Calculated properties

trigonal ordered Zr0.5Ti0.5 (P-3m1), 2/2 superlattice by r²SCAN => volume per atom 20 Å³ per atom
tetragonal FeCu2Al4 (I4/mmm) by HSE => lowest q = 0 optical phonon frequency ν_opt (minus sign if imaginary) 123.0 cm^-1
La4Si3GeO14 (Pm), on the lattice of Y4Si3GeO14 by r²SCAN (remark: without LO-TO splitting) => maximum zone-center phonon frequency (no LO-TO splitting) 1080 cm^-1
monoclinic CoPt3 (C2/m), +2.4% biaxial strain parallel to (001) by GGA-PBEsol => lowest q = 0 optical phonon frequency ν_opt (minus sign if imaginary) 82.39 cm^-1
α-GeSe, -1% uniaxial deformation along [010] by r²SCAN+rVV10 => lowest q = 0 optical phonon frequency ν_opt (minus sign if imaginary) 32.41 cm^-1
TaNb3P4 (Cm) by r²SCAN+rVV10 => volume per atom 16 Å³ per atom
hexagonal YW2B6 (P6/mmm) by optB88-vdW (remark: doubtful: it includes the strain energy of another functional's geometry) => formation enthalpy -0.3 eV per atom
tetragonal ScAu2NiB (P4/mmm) by HSE => lowest q = 0 optical phonon frequency ν_opt (minus sign if imaginary) -81.37 cm^-1